DFT results

a TiNbO4(100) slab in Imm2 (7.8-Å-thick slab) was studied in DFT (LDA), where its WF equals 3.71 eV.